formula, symmetry, case, method, result
Nb3Pd4C3, P21/m, -, r²SCAN, ΔHf -0.2 eV atom⁻¹
ScZnIn, F-43m, type: ZrBeSi, SCAN, ΔE (ZrBeSi-type phase − this phase) -14 meV atom⁻¹